Formula, Symmetry, Method, Total magnetic moment per atom [Bohr magnetons per atom]
monoclinic Sr3IrO6, P21/c, r²SCAN+rVV10, 0.00